Calculated properties

We ran DD-RSH-CAM on interstitial gold in ordered Ge0.25Si0.75 [P-4m2] (atomically ordered alloy) (remark: a lower state may be missing; this method missed its lab check) and found that its highest stable charge is 1 e. When antimony replacing selenium in cristobalite-like germanium(IV) selenide [I-42d] is calculated with r2SCAN+rVV10 with HSE06 band edges (remark: this method missed its lab check), the highest stable charge is 1 e and the lowest stable charge is -1 e.